At the HSE06 level, the point defect Pt_Si in 4H-SiC (4H polytype, charge -1, spin 3/2, on the hexagonal site of Si, about C3v symmetry, nucleus: C with 3 Si at 1.84 Å and 1 Pt at 2.07 Å, 2.07 Å from the atom with the most spin, mean of 3 alike) shows a carbon-13 contact hyperfine coupling of 8.96 MHz, a ¹³C anisotropic hyperfine parameter b (A∥ = a + 2b) of 6.48 MHz, an integrated spin magnetization in the atom's Voronoi volume of 0.281 electrons, a N_s↑ − N_s↓ in the atom's PAW sphere of 0.008 electrons and a p contribution to the site's PAW-sphere spin magnetisation of 0.134 electrons. At the HSE06 level, a Mg_C-Al_C pair in diamond (C) (charge 0, spin 1/2, about Cs symmetry, nucleus: C with 4 C at 1.51 to 1.55 Å, 1.51 Å from the atom with the most spin, mean of 2 alike) shows a carbon-13 contact hyperfine coupling of -8.80 MHz, a ¹³C anisotropic hyperfine parameter b (A∥ = a + 2b) of 1.01 MHz, an integrated spin magnetization in the atom's Voronoi volume of 0.000 electrons, a N_s↑ − N_s↓ in the atom's PAW sphere of -0.001 electrons and a p contribution to the site's PAW-sphere spin magnetisation of -0.002 electrons.